First-principles data

[r2SCAN] Cs₂NaSc₃F₁₂ (R3̄m, #166): effective mass of holes in the a–b plane = 20 m_0, hole effective mass along [001] = 4.4 m_0
[r2SCAN+rVV10] ordered In₀.₈Ga₀.₂Br (I4/m, #87): effective mass of holes in the a–b plane = 0.39 m_0, hole effective mass along [001] = 0.43 m_0
[r2SCAN+rVV10] KNpTe2 (R-3m): effective mass of holes in the a–b plane = 0.55 m_0, hole effective mass along [001] = 1.2 m_0
[r2SCAN+rVV10] Na₂Y₃AgSe₆ (C2/m, #12): hole effective mass along a direction 13° from [101̄] = 0.52 m_0, hole effective mass along a direction 13° from [101] = 0.90 m_0, hole effective mass along the b axis = 0.93 m_0
[r2SCAN+U] Ba2TmMoO6 (I4/mmm): effective mass of holes in the a–b plane = 3.1 m_0, hole effective mass along [001] = 11 m_0
[r2SCAN+rVV10] Ta3TeBr7 (Cm): hole effective mass along the b axis = 4.8 m_0, hole band mass in a direction inclined at 3° to [001] = 7.8 m_0, hole effective mass at 3° from the a* axis = 14 m_0
[r2SCAN+rVV10] C16H22O14P4Pr2 (P-1): m_h* (2° from b) = 1.4 m_0, hole effective mass m_h* at 9° from the (001) normal = 19 m_0, hole effective mass at 2° from the a* axis = 45 m_0
[r2SCAN+U] CaInCr₂O₈ (I4̄m2, #119): effective mass of holes in the a–b plane = 10 m_0, hole effective mass along [001] = 10 m_0